PBE0-D3(BJ)//ωB97X-D3(BJ) gives the gas-phase ion-pair formation e⁻ + ZnCl(iPr-amd) → Zn(iPr-amd)⁺ + Cl⁻ + e⁻ (iPr-amd: N,N'-diisopropylacetamidinato) (remark: not checked against measurements) a reaction threshold energy from thermochemistry at 0 K of 7.50 eV. scalar-relativistic ωB97M-V gives an isolated pair of neutral Ge and Pb atoms (lowest electronic state found, classical scattering by the repulsive part of the potential, by centre-of-mass energy) (remark: not checked against measurements) a MTCS at 100 eV of 4.88 Å², a MTCS at 300 eV of 3.20 Å², a MTCS at 1000 eV of 1.84 Å² and a MTCS at 3000 eV of 1.01 Å². r²SCAN+rVV10 gives anatase TiO2 co-doped with 1 Pb on Ti and 2 F on O sites per 8 formula units (lowest-energy arrangement identified, zero stress, space group P-42m) (remark: not checked against measurements) an O character of the VBM of 0.79, a Pb character of the VBM of 0.14, a Ti character of the VBM of 0.05 and a Ti-projected weight of the conduction band edge of 0.98. PBE0-D3(BJ)/SMD//B3LYP-D4 gives In–As bond cleavage in In(OH)2(H2O)-AsH2 (a cluster model of InAs) by HF2⁻ in aqueous solution (3 extra explicit H2O, [etchant] = 1 M, incoming ligand coordinates to the metal first) (remark: this method missed its lab check; the metal has fewer neighbors than in many solids, so may react far more easily than its film; the metal may hold too few waters; ωB97M-V's barriers on metals are below measured ones) a Gibbs energy of activation at 25 °C taken as the largest increase from the reactants or any preceding minimum on or off the reaction path of 98.2 kJ mol⁻¹ and a lg(k/s⁻¹) per bond from Eyring theory at 25 °C and c(etchant) = 1 mol/L of -4.4. r²SCAN+rVV10 gives ZrO2 in the monoclinic P21/c phase with cation-site fractions of 3.12% Al and 3.12% Ga and a compensating O-site vacancy fraction of 1.56% (fully relaxed, single Zr30AlGaO63 SQS) an ECN of O of 3.3 and a mean bond length around O of 2.123 Å. LAK on r²SCAN geometries predicts that a Zn atom (neighbours O at 1.86, 1.88 and 1.98 Å; nearest metal Zn at 2.89 Å; 2.18 Å from the defect) at an O vacancy (charge +1; the missing O was bonded to 2 In, 1 Ga and 1 Zn; nearest metals Zn at 2.2 Å, In at 2.2 Å, In at 2.4 Å, Ga at 2.8 Å and Zn at 3.2 Å) in InGaZnO4 (amorphous) (remark: not checked against measurements; a learned potential made the glass; it may ionize in a larger cell; the isotropic part lacks core polarization; this form is never the stable one in HSE06) has an isotropic part of the ⁶⁷Zn hyperfine interaction of 29.4 MHz, a smallest-magnitude principal component of the zinc-67 hyperfine interaction of 24.5 MHz, an intermediate-magnitude principal component of the zinc-67 hyperfine interaction of 27.6 MHz and a ⁶⁷Zn HFC tensor principal value of greatest magnitude of 36.0 MHz. r²SCAN+rVV10 predicts that the reaction CH3* + H* → CH4(g) (recombinative desorption) at two neighbouring top atoms (Ga-CH3 and Ga-H) on GaN(0001) surface with spectator H adatoms away from the reaction site (fractional H surface coverage 0.75, slab supercell with 1.05 nm² surface area per side) (remark: not checked against measurements) has a reaction energy including product desorption of 2.11 eV, an E_rxn, adsorbed final state, no desorption of 2.04 eV and an E_des (product) of 0.08 eV. ωB97X-D3(BJ) predicts that gaseous SnH2Et2⁺ (doublet, cation of: diethyldihydridotin) has a H–Sn–H angle of 116 deg. transition-state theory on r²SCAN+rVV10 predicts that the reaction [O]* + Mo(CO)6 → [O]Mo(CO)5* + CO at a full inhibitor layer of CF3COOH (bound by CF3COOH → C2OF3* + O* + ½ H2; 3.4 per nm²) on clean W(110) surface (10 Pa gas pressure, 1.48 nm² cell) (remark: not checked against measurements; with estimated vibrations) has an Arrhenius desorption energy E_des of the gaseous product, T = 250 °C of 0.95 eV, a log10(ν_des / s⁻¹) of the gaseous product at 250 °C of 18.0 and a base-10 logarithm of the product desorption rate constant in s⁻¹ at 250 °C of 8.8. r²SCAN with semicore states predicts that a Zn atom (bonded to 4 O at 1.93 to 2.06 Å) in amorphous gallium zinc oxide with an atomic Ga:Zn ratio of 2:1 (non-defective cell, melt-quench realization 1) (remark: such values missed their lab check; a learned potential made the glass) has a ⁶⁷Zn quadrupole coupling constant (C_Q) of 17.0 MHz. HSE06 + Boltzmann transport with a constant mean free path gives InCd3 (Pm-3m, no. 221) (at the r2SCAN equilibrium geometry) (remark: the same calculation in r2SCAN missed its lab check; the lattice has imaginary phonons at 295 K in one or more functionals) an apparent carrier conc. n_Hall at 295 K (from magnitude of avg. R_H) of 26.8 ×10²² cm⁻³ and a 295 K Hall mobility per nm of MFP of 0.276 cm2/V·s. ωB97M-V/SMD//B3LYP-D4 gives the intermediate in the aqueous cleavage of the Si-Si bond of Si(SiH3)2F-SiH3 (a cluster model of silicon) by water (3 further explicit waters, in pure water, associative path; at this point: adduct) a WBI(Si–Si_leaving) of 0.95, an IAO-derived charge of the silicon center of 0.60 e, an IAO charge on the leaving Si of 0.36 e and a new-bond Si–O Wiberg index of 0.44. harmonic transition-state theory on rev-vdW-DF2 predicts that MoOBr(a) → MoBr(a) + O(a) on the Mo(321) facet (remark: this method missed its lab check on barriers; the barrier may be far too high, as the path may not begin at the reactant's lowest pose) has a log10(k_1/s⁻¹), forward step, T = 200 °C of 6.0, a log10(k_1/s⁻¹), forward step, T = 300 °C of 7.2, a log10(k_1/s⁻¹), forward step, T = 400 °C of 8.1 and a log10 k_b (s⁻¹ per site, unit coverages) at 300 °C of 5.9. LAK on r²SCAN geometries predicts that an In atom (bonded to 4 O at 2.05 to 2.10 Å) in amorphous In-Ga-Zn oxide (In:Ga:Zn = 5:1:6) (defect-free, quenched sample 2) (remark: such values missed their lab check, which had only other elements; a learned potential made the glass) has a ¹¹⁵In nuclear quadrupole coupling constant (C_Q) of 157 MHz. rev-vdW-DF2 predicts that Ru(cyclo[C(CHCH3)CHCHCHCH])/Ru(0001) (remark: this method missed its lab check) has an energy of formation from Ru(s), CH4(g) and H2(g) of 6.34 eV. PBEsol ΔSCF on HSE06 geometries predicts that an O atom (bonded to 2 Al at 1.78 to 1.89 Å and 1 Ga at 1.90 Å; 1.4 Å into the amorphous Al2O3 from the interface) in a stack of a-Al2O3/a-InGa3Zn2O8 stack (remark: atoms' shifts narrowly missed their lab check; one small model of the interface; includes this model's interface dipole) has an E_B − ⟨E_B⟩ for O 1s (average taken inside the amorphous InGa3Zn2O8) of 0.58 eV, an O 1s XPS shift (initial-state part, referenced to the average peak position inside the amorphous InGa3Zn2O8 film) of -0.11 eV and a screening contribution to the O 1s binding energy shift relative to the average in the amorphous InGa3Zn2O8 interior of 0.69 eV.